Simulation summary

With PBEsol, we obtain for Ni3Sn4 in C2/m a minimum nearest-neighbour distance of 2.518 Å.

With PBE, we obtain for Ir3PtAg4 in P-6m2 a ΔH_f of 0.28 eV per atom.

Calculations on the (110) surface of Sb2AsS2 in C2/m (11.0 Å film) with r2SCAN yield an electron affinity χ of 4.75 eV.

With r2SCAN, we obtain for the (010) surface of W2MoGe2Si4 in C2/m (6.9 Å film) a computed band gap of 0.00 eV.